{"compound": "non-crystalline In–Ga–Zn oxide with [In]:[Ga]:[Zn] = 1:1:4", "system": "O atom (bonded to 2 Ga and 1 Zn; 3.16 Å from the defect) at interstitial H (charge -1; as H on metal; nearest metals Ga at 1.6 Å, Zn at 2.6 Å, Zn at 2.9 Å, Zn at 3.0 Å and Zn at 3.0 Å)", "method": "r²SCAN", "remark": "such values missed their lab check; a learned potential made the glass; usually not the lowest form at this charge", "¹⁷O NMR quadrupolar coupling parameter C_Q [MHz]": 5.64, "EFG asymmetry parameter η": 0.34}